Calculated properties

r²SCAN predicts that Zr_Ga-C_O in monoclinic gallium sesquioxide (charge -1, on the Ga site with 6 O at 1.94 to 2.08 Å and the O site with 4 Ga at 1.87 to 2.08 Å, atom: Ga with 1 C at 1.93 Å and 5 O at 1.93 to 2.46 Å, 1.9 Å from the defect) has a ground-state partial charge on gallium from Bader analysis of 1.77 e and a Bader charge difference Δq of Ga (defective minus pristine crystal) of -0.23 e.

r²SCAN predicts that Re on Ga's site in wurtzite GaN [P63mc] (charge 0, atom: Ga with 4 N at 1.95 to 1.99 Å, 5.0 Å from the defect) has a ground-state partial charge on gallium from Bader analysis of 1.61 e and a Bader charge difference Δq of Ga (defective minus pristine crystal) of 0.00 e.

r²SCAN predicts that Va_Ga in zincblende gallium(III) antimonide (charge -3, atom: Ga with 4 Sb at 2.63 to 2.68 Å, 4.2 Å from the defect) has a ground-state partial charge on gallium from Bader analysis of 0.28 e and a Bader charge difference Δq of Ga (defective minus pristine crystal) of -0.03 e.

r²SCAN predicts that N_As-Ga_As in zincblende gallium monoarsenide [F-43m] (charge -2) has a Bader effective charge of an individual Ga atom at a distance of 4.2 Å from the defect center of 0.44 e, a Bader effective charge of an individual As atom at a distance of 4.3 Å from the defect center of -0.68 e, a Bader effective charge of an individual As atom at a distance of 4.5 Å from the defect center of -0.67 e, an average Bader charge of 4 As atoms 5.1 Å from the defect center of -0.68 e and a Bader effective charge of an individual As atom at a distance of 5.8 Å from the defect center of -0.69 e.

r²SCAN gives Ga_i in Nb4N3 [I4/mmm] a q_Bader(Ga) of -0.85 e, an atomic magnetic moment of gallium of 0 Bohr magnetons, a trace of the relaxation volume tensor of 14.0 Å3 and a nearest Ga–Nb separation of 2.37 Å.

r²SCAN gives Va_Ga-Sn_In in CuAu-type InGaAs2 (In and Ga in alternate (001) planes (the real alloy is mostly random), charge -2) an average Bader charge of 2 Ga atoms 5.4 Å from the defect center of 0.64 e and a Bader effective charge of an individual In atom at a distance of 6.1 Å from the defect center of 0.68 e.

r²SCAN predicts that Ga diffusing by the vacancy mechanism in tantalum heminitride [P-31m] (on Ta's site, paired with a vacancy of Ta) has a Bader charge on Ga at the saddle point of -0.03 e, a Ga magnetic moment at the saddle point of 0 Bohr magnetons, a relaxation volume at the saddle point of 0.7 Å3, a d_min(Ga-N) at the TS of 2.13 Å and a d_min(Ga-Ta) at the TS of 2.58 Å.

r²SCAN gives Ga_Zr-Al_Zr in monoclinic zirconium(IV) oxide (charge 0, atom: Ga with 5 O at 1.87 to 2.31 Å, part of the defect) a ground-state partial charge on gallium from Bader analysis of 1.97 e.

r²SCAN predicts that Ga on Mg's site next to Na on Mg's site in MgO [Fm-3m] (charge 0, atom: Ga with 6 O at 2.00 to 2.07 Å, part of the defect) has a ground-state partial charge on gallium from Bader analysis of 1.91 e.

r²SCAN predicts that Ga_Zr in zirconium disilicide [Cmcm] has a q_Bader(Ga) of 0.24 e, an atomic magnetic moment of gallium of 0 Bohr magnetons, a trace of the relaxation volume tensor of 3.0 Å3 and a nearest Ga–Si separation of 2.61 Å.

r²SCAN on r²SCAN+rVV10 geometries predicts that a Ga atom (bonded to 3 C, and to F of the surface) of intact adsorbed GaMe3 on AlN(0001) with 3/4 ML of F (1 ML = one per top-layer Al atom) (coverage 1.00 per nm²) (remark: the slab has an unscreened polarization field; at best metastable, as a reacted form is lower; a bond of the surface opens) has a Bader effective charge of gallium in the ground state of 1.45 e, a final-state Bader charge of Ga, including the core-hole charge of 1.73 e and an increase in the adsorbate's Bader electron population with the core hole (an overestimate of the charge transfer) of 0.19.

r²SCAN gives Cd on Ga's site next to O on P's site in zinc-blende GaP [F-43m] (charge 0) an average Bader charge of 3 Ga atoms 2.7 Å from the defect center of 0.98 e, an average Bader charge of 3 P atoms 3.2 Å from the defect center of -0.80 e, an average Bader charge of 5 P atoms 3.9 Å from the defect center of -0.80 e, an average Bader charge of 2 Ga atoms 4.1 Å from the defect center of 0.80 e and an average Bader charge of 3 P atoms 4.6 Å from the defect center of -0.80 e.